DFT results

When ordered Ge₀.₅Si₀.₅O₂ in Cmmm (-2% uniaxial strain along [001]) is calculated with rigid-ion Morse (force field), the mean atomic volume is 8.8 Å³/atom.

When GeSiCSn in Pmn2₁ (+3% uniaxial strain along [100], other dimensions held) is calculated with DFT (LDA), the calculated band-gap energy is 0.00 eV.